Simulation summary

formula  space group  system  functional  remark  result  measured
trigonal Al2TiSr2BaO9  P-3m1  -  MACE-MPA-0 (machine-learned potential)  -  elastic Debye temperature θD 566.4 K  -
tetragonal Co9WNb2  P4/mmm  tantalum substituting for niobium, 1 in 8  r2SCAN  -  D(E) averaged from about 0.4 eV below to about 0.4 eV above EF 0.784 states/eV per atom  -
monoclinic Sn3HfS5Se3  Cm  -  PBEsol  -  computed largest eigenvalue gap in the neighborhood of the Fermi level 0.207 eV; computed energy separation between the highest filled and lowest empty states 0.207 eV  -
(100)-oriented tetragonal NiPd2 surface  I4/mmm  4.1 Å film  MEAM (force field)  -  surface energy 1.67 J m⁻²  -
monoclinic Ga2SSe2  Cc  neutral sulfur monovacancy, 30-atom cell  HSE06  -  average nearest-neighbor outward relaxation at the defect site -0.385 Å; largest host-atom relaxation distance 0.495 Å  -
PtSiS  -  (100)-oriented film, about 9 Å thick, with O for the outermost S  r2SCAN  -  CBM depth below vacuum 4.88 eV  -
triclinic Bi5Sn2Ba4  P-1  neutral oxygen interstitial, 33-atom cell  PBEsol  -  D(E) averaged from about 0.4 eV below to about 0.4 eV above EF 0.480 states/eV per atom  -
double perovskite RuLa2NaO6  -  rhenium substituting for ruthenium, 1 in 4  HSE06  not the ground state; doubtful  computed largest eigenvalue gap in the neighborhood of the Fermi level 1.225 eV  -
HfSnGe2O8  Imm2  -  HSE06  -  computed largest eigenvalue gap in the neighborhood of the Fermi level 3.474 eV; computed energy separation between the highest filled and lowest empty states 3.474 eV  -
tetragonal KRb2TeH  P4/mmm  -  LDA  -  computed largest eigenvalue gap in the neighborhood of the Fermi level 2.190 eV; computed energy separation between the highest filled and lowest empty states 2.190 eV  -
monoclinic GaIn2BP4  Pm  arsenic substituting for phosphorus (site 4 of 4), 1 in 16  PET-OMat-S+D3(BJ) (machine-learned potential)  -  substitution energy -0.18 eV  -
rhombohedral YNa2KI6  R3  neutral hydrogen interstitial, 30-atom cell  LDA  -  total spin magnetic moment of the cell 1 μB; maximum atom-resolved spin moment 0.177 μB  -
tetragonal IrRuLaP2  P4/nmm  -  PBEsol  -  D(E) averaged from about 0.2 eV below to about 0.2 eV above EF 0.360 states/eV per atom; G_VRH 92.39 GPa; VRH-averaged elastic modulus E 237.5 GPa; c11 315.3 GPa; c12 136.8 GPa; c13 118.3 GPa  -
(110)-oriented tetragonal InRuZrSc surface  P4mm  9.1 Å film  r2SCAN  -  computed energy gap 0.00 eV  -
(110)-oriented cubic InCuRhZr surface  F-43m  11.3 Å film  MS-PBEl  -  workfunction 3.92 eV  -
(110)-oriented tetragonal Al2CuPtRu2 surface  P4/mmm  4.3 Å film  r2SCAN  -  workfunction 4.60 eV  -
tetragonal AlCoIrTa  P4mm  hafnium substituting for tantalum, 1 in 8  PBEsol  -  D(E) averaged from about 0.4 eV below to about 0.4 eV above EF 0.640 states/eV per atom  -
AlIn2N2Sb  Cm  -  r2SCAN  -  D(E) averaged from about 0.4 eV below to about 0.4 eV above EF 0.133 states/eV per atom; G_VRH 39.33 GPa; VRH-averaged elastic modulus E 104.1 GPa; isotropic Poisson ratio (VRH) 0.323; vL (polycrystal) 5.001 km/s; polycrystalline transverse sound velocity 2.556 km/s  -
trigonal Zn2RuZr3  P-3m1  -  PBEsol  -  G_VRH 40.52 GPa; VRH-averaged elastic modulus E 110.8 GPa; c11 208.5 GPa; c12 121.8 GPa; c13 95.12 GPa; c33 217.9 GPa  -
MgZr2ScRu2  I4mm  -  r2SCAN+rVV10  doubtful: it includes the strain energy of another functional's geometry  mixing energy relative to MgSc3Ru2 and MgZr3Ru2 in the P4/mmm structure -7.351 meV atom⁻¹  -
NiAs-type TiSe  P63/mmc  chromium substituting for titanium, 1 in 18  r2SCAN  doubtful: the cells may be in different spin or electronic states, so their differences needn't come from the stated change  D(E) averaged from about 0.4 eV below to about 0.4 eV above EF 0.701 states/eV per atom  -
ZrNbGa  P4/nmm  neutral Ga-on-Zr antisite, 24-atom cell, from the pure elements  PET-OMAD-S (machine-learned potential)  -  defect formation energy 1.72 eV  -
(11-20)-oriented trigonal GaMnInF6 surface  P312  10.9 Å film  PBEsol  -  magnetic moment 0.56 μB per atom  -
tetragonal Ru2Si3  P-4c2  -  HSE06  -  computed energy gap 0.98 eV  band gap = 0.44 eV (tetragonal (high-temperature), high-temperature phase, from resistivity, resistivity vs temperature)